[r2SCAN molecular dynamics] GaP (space group F-43m, No. 216), Ga recoil, struck atom coordinated to 4 P, 144 atoms per cell, 0 K, momentum transfer along [0.27 -0.77 1], 48° off the direction to a bonded atom, Ga lying 3.8 Å downrange at a lateral offset of 0.9 Å: maximum excursion d_max of the primary knock-on atom (PKA) following a recoil of 6.91 eV = 2.20 Å, maximum excursion d_max of the primary knock-on atom (PKA) following a recoil of 8.29 eV = 2.47 Å, maximum excursion d_max of the primary knock-on atom (PKA) following a recoil of 9.95 eV = 2.78 Å, maximum excursion d_max of the primary knock-on atom (PKA) following a recoil of 11.9 eV = 3.26 Å, maximum excursion d_max of the primary knock-on atom (PKA) following a recoil of 13.1 eV = 4.71 Å, maximum excursion d_max of the primary knock-on atom (PKA) following a recoil of 14.3 eV = 4.89 Å
[r2SCAN molecular dynamics] HfO2, Hf recoil, baddeleyite, monoclinic angle β = 99°, a < b < c, 7 O nearest neighbours, 192-atom box at 0 K, PKA kicked along [-1 0.71 -0.52], 22° off the direction to a bonded neighbour, path passing 0.8 Å from the O atom 4.9 Å in front: maximum excursion d_max of the primary knock-on atom (PKA) following a recoil of 35.7 eV = 2.85 Å
[r2SCAN molecular dynamics] GaN (space group P63mc, No. 186), N recoil, wurtzite phase, PKA bonded to 4 Ga, 192 atoms, T = 0 K, launched ~3° off [10-10] and 59° off the vector to a bonded neighbor, aimed to miss the Ga atom 3.7 Å ahead by 0.5 Å: maximum excursion d_max of the primary knock-on atom (PKA) following a recoil of 11.9 eV = 2.24 Å, maximum excursion d_max of the primary knock-on atom (PKA) following a recoil of 14.3 eV = 3.25 Å, maximum excursion d_max of the primary knock-on atom (PKA) following a recoil of 17.2 eV = 3.44 Å, maximum excursion d_max of the primary knock-on atom (PKA) following a recoil of 18.8 eV = 4.04 Å, maximum excursion d_max of the primary knock-on atom (PKA) following a recoil of 20.6 eV = 5.12 Å